Computed values

[Zn(HO2)3(H2O)2]⁻ dissolved in water (trigonal bipyramidal, singlet, ligand bound by 3 O, protonated at O ×3; ligand, in any protonation state: peroxide) was studied in B3LYP-D4/C-PCM with 12 explicit outer waters, where its mean bond length from Zn to the ligand's O equals 2.009 Å, its mean bond length from Zn to water equals 2.212 Å, its number of hydrogen bonds donated to the outer waters equals 4 and its number of hydrogen bonds accepted from the outer waters equals 7.